{"compound": "ThSc8Ca3O16(010) surface", "space_group": "Pmn21", "method": "DFT (r2SCAN)", "vacuum work function [eV]": 3.14}
{"compound": "GaNi2Si(10-1) surface", "space_group": "P21/m", "system": "non-spin-polarized", "method": "DFT (PBEsol)", "vacuum work function [eV]": 4.76}
{"compound": "Ni2AcAs2(100) surface", "space_group": "Pnma", "system": "non-spin-polarized", "method": "DFT (r2SCAN)", "vacuum work function [eV]": 4.36}
{"compound": "RuCoP2(011) surface", "space_group": "P21/m", "system": "non-spin-polarized", "method": "DFT (r2SCAN)", "vacuum work function [eV]": 5.28}
{"compound": "GaIn2Os(111) surface", "space_group": "P42/mnm", "method": "r²SCAN+rVV10", "vacuum work function [eV]": 4.30}
{"compound": "IrTi3O(001) surface", "space_group": "Pnma", "method": "DFT (r2SCAN)", "vacuum work function [eV]": 3.02}
{"compound": "Pd6K2Si(331) surface", "space_group": "Fm-3m", "method": "DFT (r2SCAN)", "vacuum work function [eV]": 2.51}
{"compound": "ReTi(221) surface", "space_group": "Pm-3m", "method": "DFT (r2SCAN)", "vacuum work function [eV]": 4.21}
{"compound": "Ni5Si4(010) surface", "space_group": "P21/m", "system": "non-spin-polarized", "method": "DFT (r2SCAN)", "vacuum work function [eV]": 4.65}
{"compound": "Au3Ge2P4(100) surface", "space_group": "C2/c", "method": "DFT (r2SCAN)", "vacuum work function [eV]": 4.63}
{"compound": "K3Sc4Te8", "space_group": "C2/m", "system": "(001) surface", "method": "r²SCAN+rVV10", "vacuum work function [eV]": 6.23}
{"compound": "CoPaSi(211) surface", "space_group": "Pnma", "system": "non-spin-polarized", "method": "DFT (r2SCAN)", "vacuum work function [eV]": 3.69}
{"compound": "Ga2Pd2Rh4Mn3Ge(001) surface", "space_group": "P21/m", "method": "DFT (r2SCAN)", "vacuum work function [eV]": 4.62}
{"compound": "C14 HfAl2", "space_group": "P63/mmc", "system": "(11-20) surface", "method": "DFT (r2SCAN)", "vacuum work function [eV]": 4.32}
{"compound": "Al2GaV(112) surface", "space_group": "I4/mmm", "method": "r²SCAN+rVV10", "vacuum work function [eV]": 4.39}
{"compound": "Fe7Mn2Si3(10-10) surface", "space_group": "P-3m1", "method": "DFT (r2SCAN)", "vacuum work function [eV]": 4.22}